Calculations on the (110) surface of LuCrO4 in I41/amd (7.4 Å film) with HSE06 (remark: doubtful: the run may have ended in a false, metastable or unconverged electronic or spin state) yield a theoretical bandgap of 0.0 eV.

Calculations on neutral Ga_Sb (site 3 of 3) in Ga5AlP3Sb3 in Pmm2 (24-atom simulation cell, with respect to the elemental phases) with HSE06 (remark: doubtful: it includes the strain energy of another functional's geometry) yield a defect formation enthalpy ΔH_f of 1.3 eV.

Calculations on KNa2VO4(100) surface in I-42m (d_slab = 8.6 Å) with r2SCAN+rVV10 yield a CBM depth below vacuum of 2.6 eV.

With LDA, we obtain for Ni5Ga2Sb(100) surface in I4/mmm (d_slab = 7.5 Å) a work function of 4.8 eV.

With HSE06, we obtain for Cd4ZnSeTe4 in I-4m2 a theoretical bandgap of 1.5 eV.

With r2SCAN, we obtain for Zr5Ge3N in P63/mcm an electronic density of states near the Fermi level (within about 0.4 eV) of 0.428 states/eV per atom.

Calculations on SnH2F2 in P21 with HSEsol yield a theoretical bandgap of 4.5 eV.

Calculations on the (110) surface of Ti5NbCo4 in P4/mmm (4.2 Å film) with PBEsol yield a net magnetic moment μ of 0.0 μB/atom.

With HSE06, we obtain for Pb substituting for In in MgInVO4 in Imma (1 in 4) a M_tot per cell of 7 Bohr magnetons and a max. atomic spin moment m_s of 1.679 Bohr magnetons.

With HSE06, we obtain for Sb substituting for Se (next to 2 Cd and 2 Hg) in MgCd2HgSe4 in Pmm2 (1 in 16) a theoretical largest spacing between adjacent energy levels near the Fermi level of 1.012 eV and a theoretical HOMO-LUMO gap of 0.000 eV.

With HSEsol, we obtain for CoGe2(101) surface in I4/mcm (d_slab = 5.6 Å) a work function of 4.8 eV.

Calculations on Sr2Ni4GeSi(10-10) surface in P-3m1 (d_slab = 10.5 Å) with PBEsol (remark: doubtful) yield an electronic density of states near the Fermi level (within about 0.2 eV) of 0.650 states/eV per atom.

With LDA, we obtain for Sc4TiIn5 in P4/mmm a theoretical bandgap of 0.0 eV.

With HSE06, we obtain for CaZrP2(11-20) surface in R3m (d_slab = 7.6 Å) a theoretical E_g^dir of 0.801 eV.

Calculations on neutral Va_P (6-fold site) in La2Pd4P3 in C2 (36-atom simulation cell, with respect to the elemental phases) with r2SCAN yield a defect formation enthalpy ΔH_f of 2.9 eV.

Calculations on CaCu2Ge(10-10) surface in P63/mmc (d_slab = 3.6 Å) with LDA yield a work function of 3.7 eV.

Calculations on neutral Va_Ba in BaPdGa in P63/mmc (24-atom simulation cell, with respect to the elemental phases) with SevenNet-0 (machine-learned potential) yield a defect formation enthalpy ΔH_f of 2.3 eV.

With GW (G₀W₀@PBEsol), we obtain for GeBi2S2Te2 in R3m a theoretical E_g^dir of 1.016 eV.

With PBEsol, we obtain for Zr_La (next to 12 La) in La5Au in P4/mmm (1/20 substitution) an electronic density of states near the Fermi level (within about 0.4 eV) of 1.292 states/eV per atom.

Calculations on Fe2CoPtNi2(110) surface in P4mm (d_slab = 7.3 Å) with PBEsol yield a net magnetic moment μ of 1.5 μB/atom.

Calculations on neutral Va_S in Cs2CoS2F in P-3m1 (24 atoms/cell) with r2SCAN yield a mean radial displacement of the defect's first coordination shell (positive outward) of 0.205 Å and a largest atomic shift in the host crystal of 0.216 Å.

With HSE06, we obtain for neutral Zn_Ag in IrAg2Zn5 in C2/m (32-atom simulation cell, with respect to the elemental phases) (remark: doubtful: it includes the strain energy of another functional's geometry) a defect formation enthalpy ΔH_f of 0.0 eV.

Calculations on corundum-type V2O3(10-11) surface in R-3c (d_slab = 7.9 Å) with r2SCAN (remark: doubtful: the cells may be in different spin or electronic states, so their differences needn't come from the stated change) yield a net magnetic moment μ of 0.3 μB/atom.

Calculations on neutral H_i in Y2Co4Si3P in P4mm (40-atom simulation cell, with respect to the elemental phases) with LDA (remark: doubtful: it includes the strain energy of another functional's geometry) yield a defect formation enthalpy ΔH_f of 0.0 eV.

Calculations on neutral H_i in KHBr2 in P63/mmc (32 atoms/cell) with r2SCAN (remark: doubtful: two programs disagree under PBEsol) yield a M_tot per cell of 1 Bohr magnetons and a max. atomic spin moment m_s of 0.424 Bohr magnetons.

Calculations on neutral B_i in MgPt5Ag2 in C2/m (32-atom simulation cell, with respect to the elemental phases) with PBEsol yield a defect formation enthalpy ΔH_f of -0.7 eV.

Calculations on Ca3Ga2P4 in C2/c with LDA yield a theoretical bandgap of 0.8 eV.

Calculations on SrS3(100) surface in Aea2 (d_slab = 16.9 Å) with LDA (remark: doubtful: it includes the strain energy of another functional's geometry) yield a surface energy γ of 0.4 J/m^2.

With r2SCAN+D3(BJ), we obtain for Ru substituting for Sb (3-fold site) in Sb2AsS2 in C2/m (1 in 12) a M_tot per cell of 0.944 Bohr magnetons and a max. atomic spin moment m_s of 0.496 Bohr magnetons.

With LAK, we obtain for Hg4SSe3 in Amm2 (remark: doubtful: it includes the strain energy of another functional's geometry) a formation energy per atom of 0.0 eV atom⁻¹.

Calculations on the (101) surface of Sr4Zn in I4/m (11.2 Å film) with PBEsol yield a work function of 2.5 eV.

Calculations on a 2D sheet of VCdI4 in C2/m (2L) with HSE06+D3 yield an energy of cleavage of 0.1 J/m^2.